| formula | theory | result |
|---|---|---|
| P-3m1 MgO2H2(0001) on F-43m CdTe(111)A, fit 3 | r²SCAN+rVV10 with HSE06 band edges | valence band offset Ev(MgO2H2) − Ev(CdTe) -1.01 eV; conduction band offset Ec(MgO2H2) − Ec(CdTe) 4.24 eV |
| R-3m Sb2Te3(0001) on Pna21 ZnSiN2(010) | r²SCAN+rVV10 with HSE06 band edges | valence band offset Ev(Sb2Te3) − Ev(ZnSiN2) 1.73 eV; conduction band offset Ec(Sb2Te3) − Ec(ZnSiN2) -2.94 eV |
| lithium fluoride (100) on yttrium oxyfluoride (0001) | r²SCAN+rVV10 with HSE06 band edges | valence band offset Ev(LiF) − Ev(YOF) -2.28 eV; conduction band offset Ec(LiF) − Ec(YOF) 2.91 eV |
| F-43m LiZnP(110) on P-43m Cu3NbSe4(110) | r²SCAN+rVV10 with HSE06 band edges | valence band offset Ev(LiZnP) − Ev(Cu3NbSe4) 0.676 eV; conduction band offset Ec(LiZnP) − Ec(Cu3NbSe4) 0.379 eV |
| yttrium fluoride (101) on indium monoselenide (0001) [P63/mmc] | r²SCAN+rVV10 with HSE06 band edges | valence band offset Ev(YF3) − Ev(InSe) -4.78 eV; conduction band offset Ec(YF3) − Ec(InSe) 4.41 eV |
| sodium oxide (111) on ScAl3N4 (010) [wurtzite (11-20)] | r²SCAN+rVV10 with HSE06 band edges | valence band offset Ev(Na2O) − Ev(ScAl3N4) 1.31 eV; conduction band offset Ec(Na2O) − Ec(ScAl3N4) -0.141 eV |
| cadmium chloride (0001) on tellurium trioxide (0001), lattice match 2 | r²SCAN+rVV10 with HSE06 band edges | valence band offset Ev(CdCl2) − Ev(TeO3) 2.04 eV; conduction band offset Ec(CdCl2) − Ec(TeO3) 3.76 eV |
| sodium fluoride (100) on lithium iodide (100) | r²SCAN+rVV10 with HSE06 band edges | valence band offset Ev(NaF) − Ev(LiI) -3.85 eV; conduction band offset Ec(NaF) − Ec(LiI) 0.0227 eV |
| I41/a CaWO4(001) on C2/c BiVO4(010) | r²SCAN+rVV10 with HSE06 band edges | valence band offset Ev(CaWO4) − Ev(BiVO4) -1.18 eV; conduction band offset Ec(CaWO4) − Ec(BiVO4) 1.26 eV |
| I4/mmm SnF4(001) on F-43m AlAs(100) | r²SCAN+rVV10 with HSE06 band edges | valence band offset Ev(SnF4) − Ev(AlAs) -5.10 eV; conduction band offset Ec(SnF4) − Ec(AlAs) -1.53 eV |
| R-3c Al2O3(01-12) on P42/mmc PtS(001), fit 3 | r²SCAN+rVV10 with HSE06 band edges | valence band offset Ev(Al2O3) − Ev(PtS) -1.46 eV; conduction band offset Ec(Al2O3) − Ec(PtS) 5.17 eV |
| lead iodide (0001) [4H polytype] on Ag3PSe4 (010) | r²SCAN+rVV10 with HSE06 band edges | valence band offset Ev(PbI2) − Ev(Ag3PSe4) -0.820 eV; conduction band offset Ec(PbI2) − Ec(Ag3PSe4) 0.0506 eV |
| magnesium oxide (100) on indium antimonide (100) | r²SCAN+rVV10 with HSE06 band edges | valence band offset Ev(MgO) − Ev(InSb) -3.26 eV; conduction band offset Ec(MgO) − Ec(InSb) 3.34 eV |
| strontium titanate (110) on InGaP2 (100) [zincblende (110)] | r²SCAN+rVV10 with HSE06 band edges | valence band offset Ev(SrTiO3) − Ev(InGaP2) -3.09 eV; conduction band offset Ec(SrTiO3) − Ec(InGaP2) -1.53 eV |
| Fm-3m CaF2(110) on Pnma SrV2O6(101), fit 2 | r²SCAN+rVV10 with HSE06 band edges | valence band offset Ev(CaF2) − Ev(SrV2O6) -2.41 eV; conduction band offset Ec(CaF2) − Ec(SrV2O6) 2.88 eV |
| rhombohedral alumina (0001) on lanthanum oxysulfide (0001) | r²SCAN+rVV10 with HSE06 band edges | valence band offset Ev(Al2O3) − Ev(La2O2S) -1.07 eV; conduction band offset Ec(Al2O3) − Ec(La2O2S) 3.05 eV |